Simulation summary

ReCrPbSrO6 in F-43m by r2SCAN (remark: doubtful: it includes the strain energy of another functional's geometry) → energy of mixing from Sr2CrReO6 and Pb2CrReO6 in the Fm-3m structure -1.287 meV/atom
perovskite GaYO3 in Pnma, Cd substituting for Y (Cd_{Y}), 1 in 8 by mTASK → net spin moment of the cell 1 μB, largest spin moment on one atom 0.332 μB
CuCsF3(101) surface in P4/mbm, 8.4 Å film by r²SCAN+D3(BJ) (remark: doubtful: it includes the strain energy of another functional's geometry) → surface energy 0.48 J/m²
CoAgF4(010) surface in Cmmm, 14.5 Å film by HSE06 (remark: not the ground state) → largest spin moment on one atom 3.267 μB
Ni3Cu5Pt6Co2 in C2 by MACE-MPA-0 (machine-learned potential) → energy of formation -0.08 eV per atom
Cu5NiIr in Cm by HISS → volume 12.0 Å³ per atom
alpha-MgCl2, ultrathin sheet, 1 layer by HSE06+D3 → mean distance to the nearest neighbour 2.501 Å, height between the outermost atoms 2.731 Å, lattice constant a 3.630 Å
Nb5Mo4Ru in P4/mmm, (110) surface, 4.5 Å film by HSE06 → calculated band gap 0.00 eV
Al5Ni2PtCo2, (101)-oriented film, about 8 Å thick (on the ordered crystal's own axes) by HSE06 → calculated band gap 0.00 eV
SbVO4(001) surface in P2_1/c, 7.7 Å film by PBEsol (remark: not the ground state) → mean distance to the nearest neighbour 1.862 Å, distance between the film's outermost nuclei 6.469 Å, shortest distance between two atoms 1.672 Å
wolframite TaInO4, Ge substituting for Ta (Ge_{Ta}), 1 in 4 by r2SCAN → lattice constant a 4.798 Å, lattice constant b 5.760 Å, lattice constant c 5.152 Å, mean distance from the doped site to its 6 nearest neighbours 1.909 Å, change in volume per atom -1.901 %
YScPt in P-62m, (10-10) surface, 18.3 Å film by SCAN+rVV10 (remark: doubtful: it includes the strain energy of another functional's geometry) → surface energy 1.50 J/m²
Co2AlSi2 in P-3m1, In substituting for Co, 1 in 12 by PBEsol → density of states within about 0.4 eV of the Fermi level 0.260 states/eV per atom
AlCuGe(110) surface in F-43m, 6.1 Å film by LDA (remark: doubtful: it includes the strain energy of another functional's geometry) → surface energy 1.24 J/m²
ZnN6 in C2 by PET-OMAD-S (machine-learned potential) → bulk modulus 14 GPa
AlCu2Pd in F-43m by EAM (force field) → elastic constant C11 90.72 GPa, elastic constant C12 114.4 GPa, elastic constant C44 56.21 GPa